Simulation summary

Q: What does r²SCAN give for Ag$_{5}$Pt [C2/m, #12]?
A: The energy of formation is -0.02 eV per atom.

Q: What does PBEsol give for Y5IrRhO12 [C2]?
A: The energy of formation is -2.71 eV per atom.

Task: estimate the HSE06 result for double perovskite MoMgBa$_{2}$O$_{6}$.
Answer: energy of formation -2.72 eV per atom

Q: What does PBEsol give for ordered NiRuCo$_{2}$Si$_{1.5}$Ge$_{0.5}$ [Pm, #6]?
A: The energy of formation is -0.43 eV per atom.

Q: What does rVV10 give for PdTeO3 [P21/m]?
A: The energy of formation is -0.85 eV per atom.

Q: What does PET-OMat-S (machine-learned potential) give for Fe$_{5}$SbAs$_{3}$ [Imm2, #44]?
A: The energy of formation is -0.04 eV per atom.

Task: estimate the PBEsol result for Mn$_{2}$Ge [I4/mmm, #139].
Answer: energy of formation -0.05 eV per atom

Task: estimate the PBEsol result for Nb2SnO6 [C2/m].
Answer: energy of formation -2.41 eV per atom

Task: estimate the MACE-MPA-0 (machine-learned potential) result for NbTi [Pm-3m, #221].
Answer: energy of formation 0.08 eV per atom

Task: estimate the OFR2 result for ordered Hf$_{2.5}$Ti$_{0.5}$Co$_{2}$Li$_{3}$ [Amm2, #38] (remark: doubtful: it includes the strain energy of another functional's geometry).
Answer: energy of formation -0.02 eV per atom

Q: What does PBEsol+D3(BJ) give for ordered In$_{0.75}$Al$_{0.25}$Sb$_{0.5}$As$_{0.5}$ [Amm2, #38] (remark: doubtful: it includes the strain energy of another functional's geometry)?
A: The energy of formation is -0.05 eV per atom.

Task: estimate the HSE06 result for InPd$_{2}$Zr$_{3}$ [P4/mmm, #123] (remark: doubtful: it includes the strain energy of another functional's geometry).
Answer: energy of formation -0.58 eV per atom

Q: What does HSE06 give for IrRu$_{4}$Sc$_{6}$ [Imm2, #44]?
A: The energy of formation is -0.73 eV per atom.

Task: estimate the PBEsol result for Sn$_{4}$Rh$_{3}$ [R-3m, #166].
Answer: energy of formation -0.42 eV per atom

Q: What does r2SCAN+SOC give for ZrPtZn2 [F-43m]?
A: The energy of formation is -0.65 eV per atom.

Task: estimate the r2SCAN+SOC result for HfNb2MoC4 [C2/m] (remark: doubtful: it includes the strain energy of another functional's geometry).
Answer: energy of formation -0.61 eV per atom

Task: estimate the PBEsol result for Al$_{4}$AgCuCo$_{2}$ [C222, #21].
Answer: energy of formation -0.33 eV per atom

Q: What does HSE06 give for Sn$_{6}$CuAu$_{3}$Pd$_{2}$ [P-3m1, #164] (remark: doubtful: it includes the strain energy of another functional's geometry)?
A: The energy of formation is -0.30 eV per atom.

Q: What does PET-MAD-S 1.6 (machine-learned potential) give for ordered Pb$_{3}$SnTe$_{2.5}$S$_{1.5}$ [Cm, #8]?
A: The energy of formation is -0.49 eV per atom.

Task: estimate the LDA result for Ti2Co2Cu [P4/mbm] (remark: doubtful: it includes the strain energy of another functional's geometry).
Answer: energy of formation -0.28 eV per atom

Q: What does HSE06 give for ordered Hf$_{0.5}$Ti$_{0.5}$NiSi$_{0.75}$Ge$_{0.25}$ [Cm, #8]?
A: The energy of formation is -0.83 eV per atom.

Task: estimate the PBEsol result for Co2Ni3Al3 [Amm2].
Answer: energy of formation -0.49 eV per atom

Q: What does rev-vdW-DF2 give for W$_{3}$S$_{4}$Te$_{2}$ [Cm, #8] (remark: doubtful: it includes the strain energy of another functional's geometry)?
A: The energy of formation is -0.64 eV per atom.

Task: estimate the PET-OMAD-S (machine-learned potential) result for AlScGe [C2/m, #12].
Answer: energy of formation -0.57 eV per atom

Q: What does PBEsol give for GaV$_{4}$S$_{8}$ [F-43m, #216]?
A: The energy of formation is -1.01 eV per atom.

Task: estimate the RPA@r2SCAN result for Na$_{5}$SbO$_{5}$ [C2/m, #12].
Answer: energy of formation -1.75 eV per atom

Q: What does MACE-MPA-0 (machine-learned potential) give for FeMn$_{2}$B$_{2}$ [P4/mbm, #127]?
A: The energy of formation is -0.45 eV per atom.

Q: What does r²SCAN give for In$_{4}$Mo$_{2}$Sc [I4/mmm, #139]?
A: The energy of formation is 0.00 eV per atom.

Task: estimate the r²SCAN result for RhCoAl2 [Fm-3m].
Answer: energy of formation -0.82 eV per atom

Task: estimate the MACE-MPA-0 (machine-learned potential) result for Cu$_{3}$Au$_{2}$Pt$_{2}$ [P-1, #2].
Answer: energy of formation -0.05 eV per atom

Task: estimate the MACE-MPA-0 (machine-learned potential) result for Co$_{5}$Y [P6/mmm, #191].
Answer: energy of formation -0.10 eV per atom

Task: estimate the BLYP result for ordered Cu$_{2}$Zn$_{0.5}$Cd$_{0.5}$AlTe$_{4}$ [Amm2, #38] (remark: doubtful: it includes the strain energy of another functional's geometry).
Answer: energy of formation -0.37 eV per atom